Computed values

Within PBEsol on r²SCAN geometries, Al impurity in Si2Zr (space group Cmcm, No. 63) (Δμi ≤ 0 and vacancy E_f ≥ 0 as the only bounds on the rich limits, no limits from other compounds) (remark: the same calculation in r2SCAN missed its lab check) is found to have an activation energy for Si-vacancy-mediated diffusion at equilibrium under Zr-rich conditions, referenced to the most stable site of 1.29 eV and an equilibrium activation energy for diffusion by the Si vacancy mechanism, relative to its most stable site (Si-rich limit) of 2.43 eV.